SnCd2Pb2Se5 (P-1) by HSE12s -> calculated band gap 0.88 eV
YNaK2Cl6 (R-3), (0001) in-plane biaxial strain of +3% by GGA-PBEsol -> calculated band gap 5.06 eV
Ti4ReCo (Cmmm) by HISS+SOC -> calculated band gap 0.00 eV
Al8N2P4SbAs (Fmm2), +4.5% uniaxial deformation along [001] by WC -> calculated band gap 0.00 eV